Computed values

Q: What does r²SCAN give for rhombohedral Ti₂GaN in R-3m (at 10 GPa)?
A: The volume per atom is 12.3 Å3/atom.

Task: estimate the PET-OMat-S (machine-learned potential) result for monoclinic Cs₂Na₃LiBiAs in Pm.
Answer: bulk modulus B 12 GPa

Task: estimate the GGA-PBEsol result for tetragonal Sn₂Si₃C₄Ge in I-4m2.
Answer: ΔEf 0.41 eV atom⁻¹

Q: What does DFT-LDA give for monoclinic Y₂Ag₂Se₃S in Cm?
A: The volume per atom is 23.2 Å3/atom.

Task: estimate the HSE result for Mg3ZnS4 in I-42m.
Answer: calculated direct gap Eg,dir 4.203 eV

Q: What does r²SCAN give for orthorhombic Ti₂AgAu₅ in Cmmm?
A: The volume per atom is 17.0 Å3/atom.

Task: estimate the r²SCAN result for monoclinic ScSb₂Se₂S₂Br in C2/m.
Answer: ΔEf -0.96 eV atom⁻¹

Q: What does r2SCAN+D3(BJ) give for monoclinic Li₃BrICl in Cc (remark: doubtful: it includes the strain energy of another functional's geometry)?
A: The mixing enthalpy with respect to Imm2 Li₃BrI₂ and Imm2 Li₃BrCl₂ is 8.351 meV atom⁻¹.